Simulation summary

crystal & symmetry & system & method & remark & result \\
\hline
lithium calcium magnesium bromide (Li$_2$CaMgBr$_6$) & R3, #146 & - & GGA-PBEsol & - & G$_H$ 13.16 GPa; E$_{Hill}$ 34.09 GPa; C11 43.67 GPa; C12 18.80 GPa; C13 19.45 GPa \\
Fe2CoPd8 & C2/m & - & EAM (force field) & - & G$_H$ 56.45 GPa; E$_{Hill}$ 154.6 GPa; Poisson's ratio ν$_H$ in the Hill approximation 0.369; longitudinal acoustic velocity (polycrystalline average) 4.954 km s⁻¹; transverse elastic wave velocity in the polycrystal 2.257 km s⁻¹; Debye characteristic temperature from elastic data 314.9 K \\
Sc5YN6 & P4/mmm & - & GGA-PBEsol & - & G$_H$ 153.8 GPa; E$_{Hill}$ 367.4 GPa; C11 405.4 GPa; C12 94.47 GPa; C13 99.68 GPa; C33 405.6 GPa \\
HgGaSbSe & R3m, #160 & - & SevenNet-l3i5 (machine-learned potential) & - & G$_H$ 15.31 GPa; E$_{Hill}$ 39.90 GPa; C11 54.08 GPa; C12 22.98 GPa; C13 20.84 GPa; C33 67.33 GPa \\
RbAgF6 & R-3 & - & PET-MAD-S 1.6+D3(BJ) (machine-learned potential) & - & G$_H$ 9.20 GPa; E$_{Hill}$ 24.45 GPa; C11 45.18 GPa; C12 18.55 GPa; C13 10.73 GPa; C33 45.09 GPa \\
ordered Sn$_{0.1}$Ge$_{0.3}$Si$_{0.6}$ & I$\bar{4}$m2, #119 & - & GFN1-xTB (tight binding) & - & G$_H$ 33.67 GPa; E$_{Hill}$ 88.21 GPa; C11 127.6 GPa; C12 44.93 GPa; C13 60.82 GPa; C33 108.0 GPa \\
intermetallic AuZn$_2$Ag & P4/mmm, #123 & - & PET-MAD-S 1.6 (machine-learned potential) & - & G$_H$ 22.01 GPa; E$_{Hill}$ 61.40 GPa; C11 101.1 GPa; C12 95.70 GPa; C13 93.23 GPa; C33 111.4 GPa \\
ZnPb3Se2Te2 & Cmmm & - & MACE-MPA-0 (machine-learned potential) & - & G$_H$ 17.62 GPa; E$_{Hill}$ 46.11 GPa; Poisson's ratio ν$_H$ in the Hill approximation 0.308; longitudinal acoustic velocity (polycrystalline average) 2.909 km s⁻¹; transverse elastic wave velocity in the polycrystal 1.531 km s⁻¹; Debye characteristic temperature from elastic data 163.4 K \\
intermetallic MoMnCo$_6$ & P$\bar{6}$m2, #187 & - & MACE-MPA-0 (machine-learned potential) & - & G$_H$ 99.66 GPa; E$_{Hill}$ 252.5 GPa; C11 324.2 GPa; C12 117.4 GPa; C13 94.09 GPa; C33 365.2 GPa \\
intermetallic ReRuFeAl & F$\bar{4}$3m, #216 & - & r2SCAN meta-GGA & doubtful & G$_H$ 59.18 GPa; E$_{Hill}$ 163.7 GPa; C11 250.6 GPa; C12 224.7 GPa; C44 141.2 GPa; Poisson's ratio ν$_H$ in the Hill approximation 0.383 \\
intermetallic Cs$_2$K$_2$ZnBi$_2$ & R$\bar{3}$m, #166 & - & r2SCAN meta-GGA & - & G$_H$ 5.76 GPa; E$_{Hill}$ 14.68 GPa; C11 19.73 GPa; C12 7.54 GPa; C13 3.60 GPa \\
NbMoIr2Co4 & Amm2 & - & SevenNet-0 (machine-learned potential) & - & G$_H$ 49.67 GPa; E$_{Hill}$ 138.7 GPa; Poisson's ratio ν$_H$ in the Hill approximation 0.397; longitudinal acoustic velocity (polycrystalline average) 4.748 km s⁻¹; transverse elastic wave velocity in the polycrystal 1.966 km s⁻¹; Debye characteristic temperature from elastic data 281.2 K \\
GeSSe & P6$_3$mc, #186 & - & DFT-LDA & - & G$_H$ 20.99 GPa; E$_{Hill}$ 53.94 GPa; C11 128.8 GPa; C12 55.84 GPa; C13 29.61 GPa; C33 26.59 GPa \\
indium gallium aluminum phosphide (In$_2$Ga$_2$Al$_3$P$_7$) & R3m, #160 & - & PET-MAD-S 1.6 (machine-learned potential) & - & G$_H$ 41.71 GPa; E$_{Hill}$ 105.5 GPa; C11 136.5 GPa; C12 46.39 GPa; C13 38.06 GPa; C33 154.5 GPa \\
intermetallic Mg$_2$ZnAl & P1, #1 & - & MACE-MPA-0 (machine-learned potential) & - & G$_H$ 21.20 GPa; E$_{Hill}$ 55.72 GPa; highest zone-center phonon frequency of the computed cell 274.7 cm-1; ΔE vs. Amm2 order -1.474 meV/atom; Poisson's ratio ν$_H$ in the Hill approximation 0.314; longitudinal acoustic velocity (polycrystalline average) 5.046 km s⁻¹ \\
GaSc3N3As & P3m1 & on the lattice of GaIn3N3As & r2SCAN meta-GGA & - & G$_H$ 17.71 GPa; E$_{Hill}$ 49.92 GPa; C11 140.5 GPa; C12 64.88 GPa; C13 65.28 GPa; C33 157.1 GPa \\
intermetallic FePtPd$_3$Ni$_3$ & Pmm2, #25 & - & EAM (force field) & - & G$_H$ 53.49 GPa; E$_{Hill}$ 145.2 GPa; Poisson's ratio ν$_H$ in the Hill approximation 0.357; longitudinal acoustic velocity (polycrystalline average) 4.494 km s⁻¹; transverse elastic wave velocity in the polycrystal 2.117 km s⁻¹; Debye characteristic temperature from elastic data 301.8 K \\
intermetallic PtMn$_8$ & I4/mmm, #139 & - & PET-OMat-S (machine-learned potential) & - & G$_H$ 76.03 GPa; E$_{Hill}$ 179.7 GPa; C11 196.8 GPa; C12 -2.47 GPa; C13 71.51 GPa; C33 185.7 GPa \\
BeCdO2 & I-42d & - & r2SCAN meta-GGA & - & G$_H$ 60.15 GPa; E$_{Hill}$ 159.3 GPa; C11 258.8 GPa; C12 124.0 GPa; C13 131.8 GPa \\
Cd$_3$AsCl$_2$Br & Pm, #6 & - & MACE-MPA-0 (machine-learned potential) & - & G$_H$ 6.37 GPa; E$_{Hill}$ 16.99 GPa; Poisson's ratio ν$_H$ in the Hill approximation 0.334; longitudinal acoustic velocity (polycrystalline average) 2.598 km s⁻¹; transverse elastic wave velocity in the polycrystal 1.297 km s⁻¹; Debye characteristic temperature from elastic data 132.1 K \\
Ca2ZnSn & Fm-3m & - & GGA-PBEsol & - & G$_H$ 29.01 GPa; E$_{Hill}$ 69.99 GPa; C11 67.44 GPa; C12 25.88 GPa; C44 36.27 GPa; Poisson's ratio ν$_H$ in the Hill approximation 0.206 \\
intermetallic Mn$_5$Ga$_2$Al & I4/mmm, #139 & - & MACE-MPA-0 (machine-learned potential) & not the ground state & G$_H$ 58.69 GPa; E$_{Hill}$ 152.1 GPa; C11 171.5 GPa; C12 86.70 GPa; C13 114.0 GPa; C33 147.8 GPa \\
lanthanum zinc platinum oxide (La$_2$ZnPtO$_6$) & R$\bar{3}$, #148 & - & GGA-PBEsol & - & G$_H$ 52.50 GPa; E$_{Hill}$ 142.8 GPa; energy relative to the P21/c phase 14.83 meV/atom; Poisson's ratio ν$_H$ in the Hill approximation 0.360; longitudinal acoustic velocity (polycrystalline average) 5.305 km s⁻¹ \\
Au2GeTe3 & Imm2 & - & PET-OMat-S (machine-learned potential) & - & G$_H$ 12.12 GPa; E$_{Hill}$ 33.47 GPa; Poisson's ratio ν$_H$ in the Hill approximation 0.381; longitudinal acoustic velocity (polycrystalline average) 2.896 km s⁻¹; transverse elastic wave velocity in the polycrystal 1.272 km s⁻¹; Debye characteristic temperature from elastic data 135.5 K \\
Mn2CuAl2Ga & I4/mmm & - & PET-OMat-S (machine-learned potential) & - & G$_H$ 64.75 GPa; E$_{Hill}$ 166.8 GPa; C11 207.7 GPa; C12 92.41 GPa; C13 107.3 GPa; C33 157.2 GPa \\
intermetallic SrIr$_3$In$_2$ & P6/mmm, #191 & - & SevenNet-0 (machine-learned potential) & - & G$_H$ 31.64 GPa; E$_{Hill}$ 87.16 GPa; C11 142.0 GPa; C12 81.44 GPa; C13 107.4 GPa; C33 252.3 GPa \\
CdZr3O & Cmcm & - & PET-MAD-S 1.6 (machine-learned potential) & - & G$_H$ 57.10 GPa; E$_{Hill}$ 147.9 GPa; Poisson's ratio ν$_H$ in the Hill approximation 0.295; longitudinal acoustic velocity (polycrystalline average) 5.178 km s⁻¹; transverse elastic wave velocity in the polycrystal 2.791 km s⁻¹; Debye characteristic temperature from elastic data 352.6 K \\
ordered ZnS$_{0.25}$Te$_{0.75}$ & P3m1, #156 & - & PET-OMat-S (machine-learned potential) & - & G$_H$ 21.76 GPa; E$_{Hill}$ 56.32 GPa; C11 75.27 GPa; C12 35.39 GPa; C13 23.10 GPa; C33 97.09 GPa \\
barium manganese fluoride (BaMn$_2$F$_6$) & P$\bar{3}$1m, #162 & - & PET-OMat-S (machine-learned potential) & - & G$_H$ 18.78 GPa; E$_{Hill}$ 50.43 GPa; C11 82.28 GPa; C12 46.53 GPa; C13 41.67 GPa; C33 62.40 GPa \\
Zn$_2$SeO & P$\bar{4}$m2, #115 & - & PBEsol+U+D4 & - & G$_H$ 30.99 GPa; E$_{Hill}$ 84.01 GPa; C11 161.1 GPa; C12 75.77 GPa; C13 81.70 GPa \\
CoSn & C2/m & - & MACE-MPA-0 (machine-learned potential) & - & G$_H$ 62.89 GPa; E$_{Hill}$ 163.1 GPa; Poisson's ratio ν$_H$ in the Hill approximation 0.296; longitudinal acoustic velocity (polycrystalline average) 4.910 km s⁻¹; transverse elastic wave velocity in the polycrystal 2.642 km s⁻¹; Debye characteristic temperature from elastic data 345.8 K \\
intermetallic Co$_3$Cu$_2$Pd$_2$Ni & P$\bar{4}$m2, #115 & - & MACE-MPA-0 (machine-learned potential) & - & G$_H$ 69.09 GPa; E$_{Hill}$ 180.7 GPa; C11 210.4 GPa; C12 141.4 GPa; C13 124.2 GPa; C33 209.2 GPa \\